{"compound": "CaFe4(PO4)4", "space_group": "P1", "method": "r2SCAN+U", "B/G ratio": 1.28, "compressional wave velocity [km s⁻¹]": 3.32, "transverse acoustic velocity [km s⁻¹]": 2.05, "Debye sound velocity vD [km s⁻¹]": 2.27, "Debye temperature [K]": 271, "minimal lattice thermal conductivity (k_min) [W/(m K)]": 0.67}
{"compound": "Nb₂Fe₃Sn", "space_group": "P6₃/mmc, No. 194", "method": "r2SCAN meta-GGA", "electronic density of states at the Fermi level N(EF) [per eV per atom]": 0.65}